DFT results

- Ni3B (trinickel boride) [Pnma], (021) slab, without spin polarization: r2SCAN electron work function 4.97 eV
- La2IrGe3 [P6/mmm], (10-11) surface: r2SCAN electron work function 3.09 eV
- A15 Mo3Ir(100) surface: r2SCAN electron work function 4.50 eV
- HgBiSb [C2/m], (100) surface: r2SCAN+rVV10 electron work function 4.16 eV
- TiVGaN [P-3m1], (10-10) surface: r2SCAN electron work function 3.91 eV
- Ca2Pd3Cu(01-12) surface [R-3m]: r2SCAN electron work function 3.35 eV
- Fe2TcAl(110) surface [Fm-3m]: r2SCAN electron work function 4.75 eV
- TiTaSi(131) surface [Fmmm]: r2SCAN electron work function 4.35 eV
- Co2GaSn [Fm-3m], (211) surface: r2SCAN electron work function 4.60 eV
- Fe6Ga [C2/m], (20-1) surface: r2SCAN electron work function 4.03 eV
- Fe5Ge2(11-20) surface [R-3m]: r2SCAN+rVV10 electron work function 4.66 eV
- Mn3Pt(30-31) surface [P6_3/mmc]: r2SCAN electron work function 4.31 eV
- Mn5Co3(221) surface [Cmmm]: r2SCAN electron work function 4.61 eV
- Zr2Ru5Si3(100) surface [Cmc2_1]: r2SCAN electron work function 4.39 eV
- V5Pt [C2/m], (001) surface: r2SCAN electron work function 4.31 eV
- Sc2Ti3Si4(30-2) surface [P2_1/c]: r2SCAN electron work function 3.87 eV
- 211 MAX phase Ta2AlC(10-10) surface: r2SCAN electron work function 4.02 eV
- Ti5Sn [P21/m], (013) surface: r2SCAN electron work function 4.13 eV
- Sm2FeGe4(100) surface [Amm2]: PBEsol electron work function 3.67 eV
- Ti2V3C4 [C2/m], (20-3) surface: r2SCAN electron work function 4.08 eV
- HfMnSb2(01-11) surface [P-3m1]: r2SCAN electron work function 4.63 eV
- MnCuGa(10-13) surface [P6_3/mmc]: r2SCAN electron work function 4.18 eV
- Y3Ag [Pnma], (121) surface: r2SCAN electron work function 3.28 eV
- CuHgTe2(102) surface [I-42d]: r2SCAN+rVV10 electron work function 5.34 eV